Relaxed structures from a DFT study of Na on Zn's site at the Se core of the 30° Shockley partial in ZnSe (F-43m)

They can include metastable forms and reference structures, such as a clean host or a free molecule. Learned potentials proposed many of the starting structures, and made any amorphous part.

The defect in the dipole's cell (NaSe288Zn287, charge -1), relaxed in r2SCAN:
576
Lattice="21.4935 -19.6491 0.9503 20.2659 19.6491 -1.1305 0 0 16.0278" pbc="T T T"
Se 11.003 9.371 -0.534
Zn 27.241 10.269 -0.524
Se 27.238 12.692 -0.486
Se 15.694 6.11 -0.374
Zn 24.958 6.982 -0.412
Se 17.989 9.383 -0.379
Se 24.941 9.417 -0.432
Zn 13.323 10.169 -0.435
Zn 20.299 10.208 -0.377
Se 13.353 12.652 -0.436
Se 20.311 12.66 -0.357
Zn 15.682 13.454 -0.364
Zn 22.628 13.499 -0.389
Zn 22.728 3.691 -0.263
Se 22.669 6.135 -0.349
Zn 17.998 6.924 -0.343
Se 22.655 15.941 -0.325
Zn 18.072 16.755 -0.274
Se 20.449 2.855 -0.238
Se 18.338 -0.421 -0.057
Se 25.251 -0.421 -0.062
Zn 20.613 0.408 -0.075
Zn 27.493 0.467 -0.088
Zn 13.685 0.386 -0.029
Se 23.122 -3.682 0.099
Zn 18.452 -2.866 0.092
Zn 25.428 -2.881 0.126
Se 16.168 -3.695 0.156
Se 30.202 -3.625 0.231
Se 13.923 -6.973 0.332
Zn 30.185 -6.134 0.324
Zn 11.549 -2.876 0.292
Zn 9.29 -6.134 0.542
Se 9.27 -3.725 0.62
Zn 32.554 -2.919 0.57
Se 37.227 -3.727 0.657
Zn 4.716 -2.858 0.736
Se 4.77 -0.422 0.818
Se 32.764 -0.419 0.848
Se 39.68 -0.433 0.799
Zn 2.519 0.43 0.93
Zn 37.407 0.41 0.851
Zn 9.404 0.339 1.038
Se 37.565 2.858 1.05
Zn 5.016 3.683 1.125
Zn 33.079 3.797 1.197
Se 9.865 2.742 1.255
Se 33.066 6.21 1.266
Zn 30.741 0.671 1.401
Zn 7.529 6.92 1.416
Se 30.751 3.036 1.45
Se 12.163 6.039 1.543
Zn 28.413 7.039 1.456
Se 28.41 9.458 1.466
Zn 26.088 13.526 1.53
Zn 12.146 3.508 1.562
Se 26.134 6.163 1.587
Zn 14.464 6.871 1.615
Se 14.495 9.358 1.573
Se 21.469 9.397 1.624
Zn 16.809 10.177 1.622
Zn 23.774 10.235 1.579
Se 16.838 12.645 1.638
Se 23.776 12.673 1.605
Se 16.97 2.848 1.732
Se 23.904 2.86 1.749
Zn 26.162 3.73 1.663
Se 19.191 6.123 1.666
Zn 21.489 6.949 1.653
Zn 19.16 13.474 1.652
Se 19.208 15.931 1.72
Zn 21.54 16.778 1.696
Zn 19.256 3.669 1.752
Se 21.792 -0.42 1.943
Se 28.71 -0.406 1.94
Zn 17.142 0.399 1.925
Zn 24.066 0.416 1.923
Se 24.152 -16.766 2.046
Se 14.879 -0.426 1.982
Zn 19.627 -15.948 2.122
Se 19.633 -3.684 2.104
Se 26.64 -3.67 2.149
Zn 14.971 -2.864 2.146
Zn 21.93 -2.871 2.09
Se 19.699 -13.497 2.198
Se 26.654 -13.491 2.198
Zn 22.031 -12.679 2.179
Se 22.044 -10.218 2.206
Zn 17.419 -9.39 2.245
Zn 24.37 -9.413 2.224
Se 17.388 -6.95 2.23
Se 24.356 -6.944 2.192
Zn 19.692 -6.133 2.181
Zn 26.675 -6.149 2.238
Zn 28.962 -2.897 2.193
Zn 15.125 -12.643 2.286
Se 15.107 -10.214 2.325
Se 29.008 -10.227 2.301
Se 31.352 -6.947 2.347
Zn 12.752 -6.135 2.336
Se 12.707 -3.723 2.294
Zn 31.334 -9.447 2.404
Zn 10.461 -9.379 2.478
Se 10.447 -6.962 2.527
Zn 33.687 -6.185 2.511
Se 33.732 -3.7 2.576
Zn 8.129 -2.776 2.627
Se 5.826 -3.702 2.729
Zn 36.086 -2.908 2.663
Se 36.227 -0.439 2.84
Zn 5.941 0.37 2.843
Zn 40.858 0.414 2.812
Se 1.373 -0.417 2.941
Se 8.185 -0.42 2.95
Zn 33.987 0.461 2.873
Se 5.959 2.786 3.115
Zn 36.47 3.714 3.067
Se 34.143 2.887 3.179
Zn 31.912 7.03 3.287
Se 8.669 6.138 3.4
Se 29.592 6.238 3.446
Zn 29.553 3.832 3.469
Zn 10.961 6.893 3.512
Se 11.018 9.397 3.467
Zn 27.24 10.269 3.482
Se 27.238 12.691 3.518
Se 13.444 2.807 3.638
Na 8.578 3.312 3.567
Se 15.694 6.104 3.627
Zn 24.958 6.982 3.595
Se 17.99 9.382 3.628
Se 24.941 9.417 3.576
Zn 13.333 10.185 3.566
Zn 20.3 10.208 3.629
Se 13.359 12.665 3.569
Zn 15.687 13.461 3.64
Zn 22.63 13.498 3.618
Se 27.336 2.892 3.671
Zn 15.724 3.633 3.704
Zn 22.727 3.69 3.743
Se 22.669 6.135 3.659
Zn 17.996 6.92 3.661
Se 20.313 12.66 3.651
Se 22.66 15.94 3.689
Zn 18.075 16.758 3.732
Se 20.448 2.854 3.768
Se 11.427 -0.513 3.902
Se 18.328 -0.417 3.947
Se 25.251 -0.422 3.943
Zn 20.605 0.407 3.929
Zn 27.492 0.467 3.918
Zn 13.631 0.34 3.98
Se 20.744 -16.781 4.117
Zn 23.092 -15.96 4.097
Se 23.123 -3.683 4.106
Zn 18.443 -2.863 4.096
Zn 25.428 -2.882 4.133
Se 23.171 -13.496 4.177
Zn 18.568 -12.668 4.211
Zn 25.518 -12.699 4.207
Se 18.57 -10.22 4.242
Se 25.53 -10.219 4.231
Zn 20.888 -9.404 4.21
Se 20.865 -6.95 4.186
Zn 16.213 -6.123 4.233
Zn 23.177 -6.144 4.188
Se 16.157 -3.687 4.157
Se 30.203 -3.623 4.24
Se 16.246 -13.495 4.277
Zn 13.945 -9.39 4.336
Zn 27.861 -9.422 4.3
Se 13.918 -6.965 4.333
Se 27.861 -6.932 4.256
Zn 30.186 -6.132 4.332
Zn 11.562 -2.841 4.335
Se 11.628 -10.199 4.463
Zn 9.285 -6.115 4.548
Se 9.264 -3.712 4.606
Zn 32.554 -2.918 4.578
Se 37.23 -3.721 4.663
Zn 4.723 -2.863 4.763
Se 39.681 -0.431 4.805
Se 4.795 -0.43 4.895
Se 32.764 -0.418 4.855
Zn 37.408 0.411 4.857
Zn 2.543 0.421 4.965
Se 37.568 2.859 5.059
Zn 5.044 3.661 5.15
Zn 33.078 3.797 5.203
Se 33.065 6.211 5.272
Zn 7.524 6.937 5.347
Zn 30.741 0.672 5.408
Se 30.75 3.036 5.456
Se 12.2 6.096 5.536
Zn 28.413 7.037 5.462
Se 28.409 9.456 5.473
Zn 26.097 13.519 5.539
Se 26.134 6.162 5.594
Zn 14.5 6.904 5.617
Se 14.506 9.381 5.579
Se 21.471 9.399 5.632
Zn 16.82 10.189 5.629
Zn 23.776 10.238 5.586
Se 16.842 12.654 5.645
Se 23.781 12.677 5.613
Se 10.12 2.68 5.694
Se 16.965 2.853 5.737
Zn 12.313 3.607 5.667
Zn 26.162 3.73 5.669
Se 19.191 6.125 5.673
Zn 21.489 6.951 5.66
Zn 19.164 13.477 5.659
Se 19.206 15.932 5.728
Zn 21.536 16.776 5.705
Se 23.904 2.86 5.754
Zn 19.253 3.67 5.755
Se 21.791 -0.419 5.946
Se 28.71 -0.406 5.947
Zn 10.414 0.272 5.91
Zn 17.143 0.404 5.937
Zn 24.065 0.416 5.928
Se 14.881 -0.429 5.994
Se 24.173 -16.775 6.126
Zn 19.631 -15.949 6.131
Se 19.632 -3.684 6.105
Zn 21.928 -2.871 6.094
Se 19.7 -13.497 6.206
Se 26.657 -13.506 6.214
Zn 22.033 -12.681 6.184
Se 22.044 -10.219 6.212
Zn 17.417 -9.39 6.249
Zn 24.371 -9.416 6.229
Se 17.386 -6.95 6.232
Se 24.356 -6.946 6.199
Zn 26.675 -6.151 6.248
Zn 19.691 -6.132 6.184
Se 26.639 -3.672 6.158
Zn 14.98 -2.864 6.163
Zn 28.961 -2.897 6.201
Zn 15.124 -12.642 6.291
Se 15.105 -10.213 6.328
Se 29.007 -10.22 6.327
Zn 12.754 -6.151 6.349
Se 12.718 -3.737 6.311
Zn 31.338 -9.451 6.404
Se 31.353 -6.949 6.356
Zn 10.46 -9.384 6.482
Se 10.445 -6.967 6.527
Zn 33.687 -6.186 6.518
Se 33.732 -3.7 6.584
Se 5.851 -3.704 6.744
Zn 36.086 -2.908 6.67
Zn 8.173 -2.845 6.653
Se 36.227 -0.439 6.847
Zn 40.845 0.415 6.823
Se 8.244 -0.439 6.91
Zn 6.013 0.45 6.861
Zn 33.987 0.46 6.88
Se 1.358 -0.419 6.953
Se 6.298 2.894 7.145
Zn 36.469 3.715 7.073
Se 34.142 2.887 7.185
Zn 31.911 7.03 7.293
Zn 8.74 3.606 7.419
Se 8.667 6.098 7.39
Zn 29.552 3.831 7.475
Se 29.591 6.237 7.452
Zn 11.001 6.867 7.521
Se 11.006 9.371 7.475
Zn 27.242 10.265 7.491
Se 27.24 12.687 7.53
Se 15.704 6.117 7.639
Zn 24.959 6.981 7.601
Se 17.994 9.39 7.637
Se 24.941 9.417 7.583
Zn 13.325 10.171 7.573
Zn 20.305 10.214 7.638
Se 13.353 12.653 7.577
Zn 15.683 13.455 7.648
Zn 22.635 13.505 7.625
Se 13.53 2.827 7.711
Se 27.335 2.891 7.678
Zn 22.728 3.691 7.749
Se 22.67 6.136 7.665
Zn 18.007 6.931 7.671
Se 20.317 12.666 7.658
Se 22.671 15.949 7.693
Zn 18.072 16.754 7.74
Se 20.449 2.856 7.774
Zn 15.806 3.655 7.751
Se 25.25 -0.421 7.949
Zn 20.613 0.409 7.935
Zn 27.491 0.467 7.924
Se 11.494 -0.496 8.049
Se 18.338 -0.419 7.951
Zn 13.727 0.389 8.006
Se 20.734 -16.781 8.137
Zn 23.069 -15.95 8.129
Se 23.121 -3.682 8.111
Zn 18.451 -2.865 8.102
Zn 25.426 -2.881 8.139
Se 23.167 -13.489 8.19
Zn 18.566 -12.667 8.216
Zn 25.516 -12.697 8.21
Se 18.567 -10.219 8.247
Se 25.526 -10.22 8.241
Zn 20.885 -9.403 8.213
Se 20.863 -6.948 8.191
Zn 16.217 -6.13 8.239
Zn 23.175 -6.143 8.192
Se 16.167 -3.694 8.164
Se 30.201 -3.627 8.247
Se 16.244 -13.494 8.282
Zn 13.946 -9.397 8.343
Zn 27.856 -9.424 8.32
Se 13.922 -6.973 8.343
Se 27.86 -6.936 8.269
Zn 30.185 -6.136 8.339
Zn 11.561 -2.892 8.328
Se 11.627 -10.2 8.47
Zn 9.294 -6.146 8.556
Se 9.278 -3.738 8.632
Zn 32.552 -2.92 8.585
Se 37.226 -3.726 8.671
Zn 4.733 -2.841 8.756
Se 39.675 -0.433 8.815
Se 4.812 -0.395 8.857
Se 32.761 -0.42 8.861
Zn 37.403 0.411 8.866
Zn 2.546 0.429 8.954
Zn 9.38 0.28 9.078
Se 37.562 2.859 9.068
Zn 5.141 3.667 9.16
Zn 33.075 3.797 9.209
Se 33.064 6.21 9.278
Zn 30.739 0.671 9.414
Zn 7.525 6.884 9.399
Se 9.832 2.747 9.45
Se 30.748 3.035 9.462
Zn 28.414 7.036 9.47
Se 28.411 9.454 9.481
Zn 26.088 13.518 9.545
Zn 12.181 3.521 9.63
Se 12.167 6.036 9.552
Se 26.135 6.163 9.601
Zn 14.476 6.872 9.627
Se 14.491 9.356 9.586
Se 21.47 9.399 9.64
Zn 16.808 10.177 9.636
Zn 23.775 10.235 9.594
Se 23.776 12.673 9.62
Zn 26.163 3.73 9.676
Se 19.196 6.126 9.682
Zn 21.493 6.952 9.668
Se 16.837 12.645 9.652
Zn 19.16 13.474 9.666
Se 19.209 15.931 9.734
Zn 21.541 16.779 9.708
Se 16.995 2.846 9.77
Se 23.906 2.861 9.761
Zn 19.276 3.673 9.774
Zn 17.166 0.395 9.947
Zn 24.067 0.418 9.935
Se 14.907 -0.436 10.012
Se 21.793 -0.419 9.954
Se 28.708 -0.408 9.953
Se 24.252 -16.766 10.102
Zn 19.621 -15.945 10.145
Se 19.634 -3.684 10.114
Zn 21.93 -2.87 10.101
Se 19.694 -13.494 10.214
Se 26.659 -13.507 10.221
Zn 22.024 -12.672 10.192
Se 22.038 -10.213 10.219
Zn 24.363 -9.412 10.235
Se 17.387 -6.95 10.24
Se 24.353 -6.943 10.205
Zn 19.69 -6.132 10.191
Se 26.637 -3.67 10.164
Zn 14.985 -2.874 10.164
Zn 28.96 -2.898 10.208
Zn 15.123 -12.644 10.297
Se 29.015 -10.264 10.329
Se 15.105 -10.215 10.336
Zn 17.416 -9.39 10.255
Zn 26.671 -6.147 10.254
Se 12.721 -3.735 10.322
Zn 31.336 -9.459 10.413
Se 31.349 -6.96 10.362
Zn 12.757 -6.146 10.354
Zn 10.463 -9.386 10.492
Se 10.451 -6.969 10.542
Zn 33.684 -6.193 10.525
Se 33.728 -3.706 10.591
Zn 8.138 -2.825 10.645
Se 5.828 -3.707 10.746
Zn 36.081 -2.912 10.677
Zn 40.853 0.417 10.822
Se 1.371 -0.413 10.947
Se 36.22 -0.443 10.853
Zn 6.013 0.372 10.876
Zn 33.981 0.459 10.887
Se 8.219 -0.471 11.008
Zn 36.459 3.716 11.079
Se 6.253 2.845 11.186
Se 34.135 2.885 11.192
Zn 31.912 7.028 11.301
Zn 8.657 3.5 11.421
Se 8.664 6.035 11.419
Zn 29.553 3.831 11.483
Se 29.592 6.236 11.46
Zn 10.984 6.857 11.533
Se 11 9.358 11.482
Zn 27.242 10.266 11.497
Se 27.241 12.688 11.533
Se 15.69 6.101 11.644
Zn 24.96 6.982 11.609
Se 17.987 9.38 11.642
Se 24.942 9.417 11.59
Zn 13.321 10.163 11.581
Zn 20.299 10.209 11.644
Se 13.35 12.646 11.583
Zn 22.631 13.503 11.633
Se 13.451 2.792 11.67
Se 27.336 2.892 11.685
Zn 15.736 3.633 11.731
Se 22.672 6.137 11.674
Zn 17.996 6.919 11.676
Se 20.313 12.661 11.665
Zn 15.679 13.451 11.654
Se 22.665 15.947 11.701
Zn 18.069 16.753 11.743
Se 20.462 2.854 11.788
Zn 22.737 3.692 11.759
Se 11.45 -0.517 11.894
Zn 20.618 0.406 11.946
Zn 27.492 0.467 11.931
Se 18.344 -0.423 11.967
Se 25.25 -0.42 11.957
Zn 13.658 0.32 12.009
Se 20.76 -16.778 12.128
Zn 23.107 -15.951 12.104
Se 23.121 -3.68 12.118
Zn 18.452 -2.869 12.112
Zn 25.426 -2.879 12.146
Se 23.167 -13.489 12.188
Zn 18.561 -12.663 12.223
Zn 25.509 -12.692 12.219
Se 25.525 -10.217 12.242
Zn 20.881 -9.398 12.222
Se 20.861 -6.945 12.199
Zn 16.218 -6.13 12.248
Zn 23.173 -6.14 12.2
Se 16.167 -3.694 12.174
Se 16.24 -13.494 12.29
Se 18.565 -10.216 12.255
Zn 27.858 -9.43 12.312
Se 13.924 -6.974 12.349
Se 27.86 -6.941 12.268
Zn 30.184 -6.139 12.346
Se 30.201 -3.63 12.254
Zn 13.947 -9.397 12.351
Zn 11.569 -2.847 12.356
Se 11.629 -10.202 12.479
Zn 9.292 -6.129 12.566
Se 9.276 -3.726 12.628
Zn 32.552 -2.922 12.593
Se 37.224 -3.729 12.676
Zn 4.727 -2.844 12.77
Se 39.672 -0.433 12.809
Se 4.796 -0.399 12.885
Se 32.762 -0.422 12.871
Zn 37.4 0.41 12.867
Zn 2.533 0.429 12.967
Se 37.559 2.859 13.066
Zn 5.107 3.675 13.181
Zn 33.076 3.796 13.219
Se 33.064 6.21 13.287
Zn 30.74 0.67 13.423
Se 9.9 2.764 13.434
Zn 7.511 6.907 13.392
Se 30.749 3.035 13.471
Zn 28.414 7.037 13.478
Se 28.41 9.456 13.488
Zn 26.095 13.521 13.548
Zn 12.204 3.592 13.618
Se 12.181 6.081 13.562
Se 26.136 6.163 13.609
Zn 14.493 6.89 13.636
Se 14.496 9.368 13.594
Se 21.469 9.398 13.645
Zn 16.812 10.181 13.643
Zn 23.775 10.238 13.6
Se 23.779 12.677 13.626
Se 16.973 2.846 13.749
Zn 26.165 3.73 13.685
Se 19.19 6.123 13.687
Zn 21.488 6.95 13.674
Se 16.836 12.647 13.658
Zn 19.158 13.474 13.672
Se 19.2 15.929 13.739
Zn 21.529 16.777 13.713
Zn 10.274 0.283 13.799
Se 23.908 2.86 13.772
Zn 19.259 3.669 13.771
Zn 24.069 0.417 13.944
Se 14.895 -0.438 14.015
Se 21.796 -0.42 13.965
Se 28.709 -0.407 13.96
Zn 17.154 0.398 13.953
Se 24.228 -16.765 14.107
Zn 19.617 -15.944 14.127
Se 19.635 -3.685 14.124
Zn 21.931 -2.871 14.11
Se 19.694 -13.493 14.215
Se 26.649 -13.498 14.225
Zn 22.024 -12.67 14.193
Se 22.038 -10.211 14.223
Zn 24.364 -9.409 14.24
Se 17.388 -6.951 14.25
Se 24.353 -6.941 14.21
Zn 19.692 -6.133 14.202
Se 26.638 -3.67 14.169
Zn 14.987 -2.873 14.178
Zn 28.96 -2.897 14.214
Zn 15.123 -12.643 14.307
Se 15.105 -10.215 14.345
Se 29.011 -10.249 14.325
Zn 17.417 -9.391 14.266
Zn 26.673 -6.148 14.257
Se 12.726 -3.746 14.323
Zn 31.337 -9.46 14.423
Se 31.351 -6.96 14.368
Zn 12.758 -6.158 14.362
Zn 10.462 -9.386 14.499
Se 10.449 -6.97 14.548
Zn 33.685 -6.193 14.533
Se 33.73 -3.706 14.597
Se 5.845 -3.702 14.749
Zn 36.085 -2.912 14.684
Zn 8.168 -2.847 14.663
Zn 40.834 0.415 14.824
Se 1.346 -0.418 14.948
Se 8.21 -0.437 14.917
Se 36.227 -0.442 14.861
Zn 5.982 0.458 14.883
Zn 33.988 0.459 14.894
Zn 36.469 3.714 15.086
Se 6.26 2.895 15.184
Se 34.142 2.885 15.199
Zn 31.911 7.03 15.31
Zn 8.693 3.619 15.377
Se 8.652 6.112 15.413
Zn 29.554 3.832 15.491
Se 29.592 6.237 15.468
Se 13.479 2.823 15.649
Zn 10.989 6.868 15.558
Se 27.337 2.891 15.694
Zn 15.763 3.645 15.732
Se 11.46 -0.493 15.96
Se 20.719 -16.78 16.123
Zn 23.048 -15.941 16.087
Se 23.163 -13.482 16.19
Zn 18.566 -12.667 16.231
Zn 25.51 -12.683 16.232
Se 25.524 -10.209 16.246
Zn 20.886 -9.403 16.232
Se 20.864 -6.948 16.208
Zn 23.176 -6.143 16.209
Se 16.244 -13.495 16.297
Se 18.568 -10.219 16.263
Zn 27.857 -9.421 16.318
Se 27.86 -6.933 16.272
Zn 16.217 -6.13 16.257
Zn 13.947 -9.396 16.36
Se 11.628 -10.2 16.487
